According to PET-MAD-S 1.6 (machine-learned potential), Pb6GeSn5 (P3m1) (remark: without LO-TO splitting) has a highest Γ-point phonon frequency of 189 cm^-1.
At the PBEsol level, HfTaPt10 (C2/m) (-3% biaxial strain parallel to (001)) (remark: without LO-TO splitting) shows a highest Γ-point phonon frequency of 203 cm^-1.
According to Stillinger-Weber (force field), Cd5S3Se2 (I-4m2) (ε = +2% along [001], all other strain components zero) (remark: without LO-TO splitting) has a highest Γ-point phonon frequency of 369 cm^-1.
At the rVV10 level, Na2RuI6 (R-3) (remark: without LO-TO splitting) shows a highest Γ-point phonon frequency of 168 cm^-1.